First-principles data

Task: estimate the DD-PBE0 on HSE06 geometries result for the Ge(Si)–S(O) complex in low quartz (O₂Si) (charge +1, spin 1/2, about C1 symmetry, nucleus: S with 1 Si at 2.18 Å and 1 Ge at 2.25 Å, part of the defect and with the most spin) (remark: the isotropic part lacks core polarization).
Answer: isotropic ³³S hyperfine constant 31.3 MHz and b(³³S) [A∥ = a + 2b] 86.2 MHz